According to r²SCAN+rVV10, an O atom (in HO2; bonded to H and O, and to Zn of the surface) of reacted H2O2 (split into HO2 (on Zn) and H (on O)) on clean a-InGaZnO₄ slab (surface coverage 0.86 nm⁻²) (remark: one small patch, and a learned potential made the glass; other products may be lower) has a d_O-H of 0.97 Å, an O–O bond length of 1.47 Å, an adsorbate–surface O–Zn bond length of 2.15 Å and a height h above the top non-H atom of the adsorbate-free slab of 0.3 Å.
At the HSE06 on r²SCAN+rVV10 geometries level, ZB Zn₀.₆₇Mg₀.₃₃O containing germanium dopants on 2.08% of cation sites and compensating cation vacancies at a site fraction of 2.08% (cell and ions relaxed to zero stress, single Zn₃₀Mg₁₆GeO₄₈ SQS cell) (remark: not checked against measurements) shows an E − Ewz of 37.2 meV per formula unit.
At the r²SCAN+rVV10//rev-vdW-DF2 level, Si₂H₆ on Si-terminated C54-TiSi₂(111) (remark: the same calculation in rev-vdW-DF2 missed its lab check on binding energies; some starts fell apart, so it may be short-lived) shows a harmonic free energy of adsorption at 10 Pa and 200 °C of 0.55 eV, a harmonic free energy of adsorption at 10 Pa and 300 °C of 0.78 eV and a harmonic free energy of adsorption at 10 Pa and 400 °C of 1.02 eV.
At the r²SCAN+rVV10 on rev-vdW-DF2 geometries level, an ordered monolayer of the amine C6H7N (R-NH2 → RNH2*, R = phenyl) on uncoated Cu₂O(111) substrate (3.23 × 10¹⁴ molecules/cm², 1 per cell) (remark: not checked against measurements; a non-stoichiometric surface may be more stable; includes a rearrangement of the surface) shows a grafting energy per molecule from the vapour onto the ungrafted surface (favourable when negative) of -1.85 eV.
At the r²SCAN ΔSCF on r²SCAN+rVV10 geometries level, a surface O atom (bonded to 2 Hf, and to C of the adsorbate; level with the adsorbate-free surface's top heavy atom) beside intact adsorbed CO2 on bare monoclinic-phase HfO₂ (-111) substrate (surface coverage 0.76 nm⁻²) (remark: its lab check passed, but had no case like this) shows an O 1s core ionization energy (relative to the vacuum level of the surface with no adsorbate, calibrated using one experimental peak) of 537.14 eV, an O 1s binding energy shift relative to the substrate peak of 1.66 eV, an O 1s BE shift from the substrate line (initial-state part only) of 0.79 eV and a final-state (screening) contribution to the O 1s binding energy shift from the substrate line of 0.87 eV.
At the TASK on r²SCAN+rVV10 geometries level, hexagonal 2H-MoSe₂ (P63/mmc) with Mo sites 3.12% occupied by V (5.0×10²⁰ dopants/cm³) (ordered uncharged dopants in a bulk layered crystal, r2SCAN+rVV10-optimized lattice of the undoped material, spin-orbit effects ignored) (remark: the same calculation in HSE06 missed its lab check; the mass is rough, as the band is strongly mixed; the sampled k-points may miss some valleys) shows a hole Drude effective mass of 1.00 m_e and an ωp (unscreened) of 0.834 eV.
At the ωB97M-V/SMD//B3LYP-D4 level, the second transition state in the aqueous cleavage of the Si-N bond of Si(NHSiH3)(OSiH3)(OH)-NHSiH3 (a cluster model of silicon oxynitride) by F⁻ (3 further explicit waters, etchant at 1 mol/L, associative path; at this point: H transfer) shows a Si-N Wiberg bond order (bond to the leaving group) of 0.49, a charge of the central Si in Knizia's intrinsic atomic orbital scheme of 1.82 e and an IAO partial charge of the leaving nitrogen atom of -1.05 e.
At the r²SCAN+rVV10 level, wurtzite AlN with Y on 8.33% of the cation sites ((0001) film at +2% biaxial strain, one quasi-random Al44Y4N48 cell, single domain) shows an e33^clamped-ion of -0.35 C/m2, an internal-strain part of the piezoelectric stress constant e33 of 2.45 C/m2 and a clamped-ion C33 of 404 GPa.
According to TASK on r²SCAN+rVV10 geometries, a (001)-oriented ferroelectric KNbO₃ film (P4mm) sandwiched between short-circuited rhodium-terminated RhAl(001) electrodes (thickness 17 cation planes, terminated by NbO₂, RhAl in the CsCl structure strained to match the ferroelectric, abrupt junctions, single-domain state) (remark: the same calculation in r2SCAN+rVV10 missed its lab check; the electrode is strained by up to 5.6%; sensitive to the k-mesh; carriers spilled into the film in r2SCAN+rVV10, so barriers and fields reflect a pinned band edge, not the interface; includes any change in the interface's bonding) has a ferroelectric modulation of the electron barrier height (polarisation away from minus towards the electrode) of 0.41 eV.
According to binary-encounter-Bethe (BEB) theory on Hartree-Fock orbitals with an ωB97M-V threshold, gaseous VOBr (name: bromooxovanadium) (remark: not checked against measurements; Hartree-Fock's electronic state may differ from DFT's) has a peak electron-impact total ionization cross section (TICS) of 8.61 Å² and an energy of the electron-impact ionisation cross-section maximum of 73 eV.
At the CCSD(T)//ωB97X-D3(BJ) level, the gas-phase dissociative electron attachment e⁻ + NbO2Cl → NbO2⁻ + Cl (remark: not checked against measurements; some of this molecule's thresholds have a large triples correction) shows a thermochemical threshold at 0 K of 2.84 eV.
At the rev-vdW-DF2 level, the elementary step CH₂CHNH* → CH₂CHN* + H* at the Al/Ni-terminated (110) surface of NiAl shows a length of the breaking N-H bond in the transition state of 1.34 Å, an imaginary frequency of the transition state (magnitude, rigid slab) of 1141 cm⁻¹, a net atomic Bader charges summed over the adsorbate in the transition state of -1.09 e and a zero-point vibrational energy correction to the forward reaction barrier of -0.21 eV.